Computed values

crystal, symmetry, system, functional, remark, result
hexagonal Mn₃Ge, -, "+1.5% strain along [0001], no Poisson relaxation", PBEsol+DMFT, -, largest lasting moment of a d shell in the paramagnet 3.179 μB; largest instantaneous moment of a d shell 3.432 μB
BaTiAs2, P63/mmc, -, hybrid DFT (HSE06), doubtful: it includes the strain energy of another functional's geometry, energy of formation -1.06 eV/atom
Ge3Si3N8, C2, on the lattice of Sn3Si3N8, TASK, -, mean electron mass 0.28 m_e
tetragonal HfCd, No. 129, -, DFT (LDA), doubtful: it includes the strain energy of another functional's geometry, energy of formation -0.12 eV/atom
cubic TaAgCu₄, No. 216, -, DFT (r2SCAN), -, bulk modulus 181 GPa
cubic perovskite SrFeO3, Pm-3m, "+2% biaxial strain in the (001) plane, other dimensions held", DFT (r2SCAN), -, mean distance to the nearest neighbour 2.097 Å; shortest distance from Sr to its first shell of neighbours 2.738 Å; longest distance from Sr to its first shell of neighbours 2.765 Å
SrMg2NiF8, P2/m, spins up-up-down, DFT-PBEsol, -, mean distance to the nearest neighbour 2.033 Å
monoclinic La₆SbBi₅, No. 12, "+1.5% strain along [100], no Poisson relaxation", DFT (r2SCAN), -, "density of states within about 0.4 eV of the Fermi level 0.118 states/eV per atom; energy relative to the unstrained cell 2.142 meV/atom; uniaxial stress, positive in tension 1.272 GPa"
MgLaAgSn2, I-4m2, -, TPSS, -, energy of formation -0.48 eV/atom
monoclinic Hf₂Ti₄NiSb, No. 6, biaxially strained by +1.6% in the (100) plane, CHGNet 0.3.0 (machine-learned potential), -, volume 18.4 Å³/atom
tetragonal FeAlGe, No. 107, -, DFT-PBEsol, -, volume 12.9 Å³/atom
CaMgHg2Zn3S7, Cm, -, DFT-PBEsol, -, volume 22.7 Å³/atom
cubic HfCrRuAl, No. 216, -, rSCAN, -, largest spin moment on one atom 3.247 μB
tetragonal CsBaTeF, No. 129, -, RS-DDH, -, computed band gap 2.51 eV
monoclinic YAgSSe, No. 4, under 8 GPa pressure, hybrid DFT (HSE06), -, lattice constant a 3.995 Å; lattice constant b 6.462 Å; lattice constant c 6.455 Å; density 6.135 g/cm³; mean distance to the nearest neighbour 2.610 Å; shortest distance from Y to its first shell of neighbours 2.659 Å
VNb2TiN4, P3m1, -, DFT-PBEsol, -, energy of formation -1.33 eV/atom